Calculations on the reaction MoCp2H2 → C10H11Mo* + H* (by C-H scission; MoCp2H2 = bis(cyclopentadienyl)dihydridomolybdenum) at a full inhibitor layer of butanethiol (bound by BuSH → C4H9S* + ½ H2; 6.1 per nm²), less one molecule per cell, on bare W(110) (1.48 nm² cell) with r²SCAN+rVV10 (remark: not checked against measurements; the inhibitors move aside, over an unknown barrier; the reference layer relaxed to a lower form) yield a ΔE_rxn (separated reactants → adsorbed products) of -0.08 eV.
With r²SCAN+rVV10, we obtain for the reaction O-H* + Ru(dmpd)2 → O-Ru(dmpd)* + Hdmpd (Ru(dmpd)2 = bis(2,4-dimethylpentadienyl)ruthenium) on a-Al2O3 with a surface OH coverage of 7.2 per nm² (A = 2.22 nm² per cell) (remark: not checked against measurements; one patch of a glass that a learned potential made; the slab has a lower form) a ΔE_rxn (separated reactants → adsorbed products) of -0.43 eV, a net reaction energy with reactants and products at infinite separation of 0.39 eV and an energy cost of desorbing the volatile by-product of 0.82 eV.
With rev-vdW-DF2//r²SCAN+rVV10, we obtain for the reaction HfCp(NMe2)3 → Hf(C5H5)(NMe2)2* + NMe2* (HfCp(NMe2)3 = (cyclopentadienyl)tris(dimethylamido)hafnium) on OH-terminated monoclinic HfO2(-111) (2.3 terminal and 2.3 bridging OH nm⁻²) (A = 1.31 nm² per cell) (remark: not checked against measurements) a reaction energy from the separated reactants to the adsorbed products, with the surface annealed of -1.84 eV.
Calculations on the reaction CoCp(CO)2 → Co(C5H5)(CO)* + CO (CoCp(CO)2 = dicarbonyl(cyclopentadienyl)cobalt) at a full inhibitor layer of bis(dimethylamino)dimethylsilane (bound by SiMe2(NMe2)2 + H* → SiC4H12N* + C2H7N; 2.1 per nm²) on a-SiO2 with a surface OH coverage of 4.1 per nm² (A = 1.45 nm² per cell) with rev-vdW-DF2//r²SCAN+rVV10 (remark: not checked against measurements; one patch of a glass that a learned potential made; the slab has a lower form) yield a ΔE_rxn (separated reactants → adsorbed products) of 1.66 eV and a net reaction energy with reactants and products at infinite separation of 1.80 eV.
Calculations on the reaction ZrCp(NMe2)3 → C11H22N3Zr* + H* (by C-H scission, with the H going to the surface's N; ZrCp(NMe2)3 = (cyclopentadienyl)tris(dimethylamido)zirconium) on bare TiN(100) (1.16 nm² cell) with rev-vdW-DF2//r²SCAN+rVV10 (remark: not checked against measurements) yield a reaction energy from the separated reactants to the adsorbed products, with the surface annealed of -0.88 eV.
Calculations on the reaction MoCl5 → MoCl4* + Cl* on bare Cu(100) (1.01 nm² cell) with RPBE//r²SCAN+rVV10 (remark: not checked against measurements) yield a ΔE_rxn (separated reactants → adsorbed products) of -1.64 eV.
With r²SCAN+rVV10, we obtain for the reaction Hf(NMe2)4 → C8H23HfN4* + H* (by C-H scission; Hf(NMe2)4 = tetrakis(dimethylamido)hafnium) at a full inhibitor layer of phenol (bound by phenol → C6H5O* + ½ H2; 2.5 per nm²), less one molecule per cell, on clean (0001) surface of ruthenium (A = 1.57 nm² per cell) (remark: not checked against measurements) a ΔE_rxn (separated reactants → adsorbed products) of -1.47 eV.
With HSE06-D3(BJ)//r²SCAN+rVV10, we obtain for the reaction [C4H9O3P]H* + Hf(NMe2)4 → [C4H9O3P]Hf(NMe2)3* + HNMe2 (Hf(NMe2)4 = tetrakis(dimethylamido)hafnium) at a full inhibitor layer of butylphosphonic acid (bound by BuPO3H2 + OH* → PC4H10O3* + H2O; 3.4 per nm²) on Mo native oxide, modeled as a-MoO3 with 4.1 OH/nm² (A = 1.46 nm² per cell) (remark: not checked against measurements; a chelated product may be lower; its electronic state is in doubt; may be too low, as electrons probably enter the slab's coarsely sampled conduction band; one patch of a glass that a learned potential made) a ΔE_rxn (separated reactants → adsorbed products) of -2.52 eV and a net reaction energy with reactants and products at infinite separation of -1.89 eV.